{"formula": "WS2 multilayer with 3 layers ordered AbA, CaC, AbA from bottom to top", "case": "sites lettered from the bottom, anions in capitals", "xc": "r²SCAN+rVV10", "remark": "not checked against measurements", "interlayer binding energy (per interface) [meV/Å²]": 22.01}
{"formula": "single MoS2 sheet on a polar monolayer Ga2S3 substrate of the α-In2Se3 structure type", "case": "2×2 on √3×√3 cells, rotated by 30°, the polar layer strained to fit, the polar layer's dipole away from MoS2, which lies on its sixfold side", "xc": "rev-vdW-DF2", "remark": "not checked against measurements", "interlayer binding energy [meV/Å²]": 16.00, "interlayer spacing between the facing atomic planes [Å]": 3.310, "electrostatic potential step (vacuum above minus below) [V]": -1.395}
{"formula": "single-layer WS2 stacked on polar single-layer CuBiP2S6", "case": "2×2 on 1×1 cells, the polar layer strained to fit, the polar layer's dipole towards WS2, which lies on its side with the Cu", "xc": "optB86b-vdW", "remark": "not checked against measurements", "interlayer binding energy [meV/Å²]": 20.79, "interlayer spacing between the facing atomic planes [Å]": 3.230, "electrostatic potential step (vacuum above minus below) [V]": 0.227}
{"formula": "8-layer stack of H-MoTe2 in AbA BcB CaC AbA BcB CaC AbA BcB stacking", "case": "sites lettered from the bottom, anions in capitals", "xc": "LDA", "remark": "not checked against measurements; the LDA lacks long-range dispersion", "interlayer binding energy (per interface) [meV/Å²]": 13.66}